Si2Cl6 on clean Pt(111), associative (non-dissociative) adsorption at 0.94 nm⁻² by r2SCAN+rVV10 (remark: at best metastable, as a reacted form is lower in r2SCAN+rVV10) -> smallest interatomic distance between non-bonded adsorbate Cl and surface Pt atoms 3.12 Å, largest change in Si-Si bond length on adsorption 0.037 Å, largest change in Si-Cl bond length on adsorption 0.007 Å